crystal, space group, case, functional, aluminum-27 nuclear quadrupole coupling eQV_zz/h [MHz], atomic spin population (Voronoi partitioning) [electrons]
alpha-Al2O3, R-3c, "Ca on Al's site next to a vacancy of O, charge +2, spin 1/2, about C1 symmetry, nucleus: Al with 6 O at 1.83 to 1.97 Å, 1.89 Å from the atom with the most spin", PBEsol on HSE06 geometries, -1.95, -0.004
wurtzite aluminum nitride, No. 186, "substitutional Cr on the Al site, charge +1, spin 1, about C3v symmetry, nucleus: Al with 4 N at 1.88 to 1.92 Å, 4.95 Å from the atom with the most spin", DD-PBE0 on HSE06 geometries, 3.60, 0.000